{"compound": "MnPt6Ni5(001) slab", "space_group": "P2/m, monoclinic", "system": "film thickness 19.4 Å", "method": "DFT-r2SCAN", "remark": "doubtful: it includes the strain energy of another functional's geometry", "surface energy [J/m²]": 1.69}
{"compound": "W3VS4Se4", "space_group": "Cm", "system": "neutral W vacancy (site 1 of 3), 24-atom cell", "method": "rev-vdW-DF2", "density of states within about 0.4 eV of the Fermi level [states/eV per atom]": 0.448}
{"compound": "Ba2SnBi2", "space_group": "Cmc21", "method": "DFT-HSE06", "lattice constant a [Å]": 4.718, "lattice constant b [Å]": 22.69, "lattice constant c [Å]": 7.551, "density [g/cm³]": 6.665, "mean distance to the nearest neighbour [Å]": 3.204, "shortest distance between two atoms [Å]": 2.936}
{"compound": "BaTl2S2", "space_group": "R-3m", "system": "In substituting for Tl, 1 in 14", "method": "DFT (LDA)", "remark": "doubtful: it includes the strain energy of another functional's geometry", "substitution energy [eV]": 0.04}
{"compound": "1T-TiS2", "space_group": "P-3m1", "system": "sheet, 2 layers", "method": "rev-vdW-DF2", "density of states within about 0.2 eV of the Fermi level [states/eV per atom]": 0.169}
{"compound": "Rb2SiH5F(100) slab", "space_group": "I4mm, tetragonal", "system": "film thickness 8.6 Å", "method": "DFT-HSE06", "calculated band gap [eV]": 3.56}
{"compound": "CoNi3(11-20) slab", "space_group": "P-6m2, hexagonal", "system": "film thickness 3.7 Å", "method": "HSEsol", "remark": "doubtful: the cells may be in different spin or electronic states, so their differences needn't come from the stated change", "work function [eV]": 4.33}
{"compound": "Tl2ZnSiTe4", "space_group": "I-42m, tetragonal", "system": "point defect V_Tl^0, 32-atom simulation cell", "method": "DFT-HSE06", "calculated widest gap near the Fermi level [eV]": 1.473, "calculated gap between filled and empty levels [eV]": 0.000}
{"compound": "CaRh3O4", "space_group": "Pm-3n, cubic", "system": "point defect F_O, sublattice concentration 1/16", "method": "DFT-HSE06", "substitution energy [eV]": -0.86}
{"compound": "LiCuGa2Se4", "space_group": "I-42m, tetragonal", "system": "point defect Zn_Ga, sublattice concentration 1/10", "method": "DFT-r2SCAN", "lattice constant a [Å]": 5.542, "lattice constant c [Å]": 11.63, "mean distance from the doped site to its 4 nearest neighbours [Å]": 2.459, "change in volume per atom [%]": 0.106}
{"compound": "VRu4Ge3(100) slab", "space_group": "I4/mmm, tetragonal", "system": "film thickness 6.3 Å", "method": "DFT-HSE06", "density of states within about 0.2 eV of the Fermi level [states/eV per atom]": 0.363, "largest spin moment on one atom [μB]": 1.374}
{"compound": "InAl5P3As3", "space_group": "P3m1, trigonal", "system": "point defect V_P^0 (site 2 of 3), 36-atom simulation cell", "method": "DFT-PBEsol", "density of states within about 0.4 eV of the Fermi level [states/eV per atom]": 0.250}